Simulation summary

crystal, space group, theory, colour CIELAB (L*), colour CIELAB (a*), colour CIELAB (b*), colour CIELAB (C*)
lanthanum rhodium phosphide La4Rh8P9, Cmcm, DFT-r2SCAN, 74, 0.00, 2, 2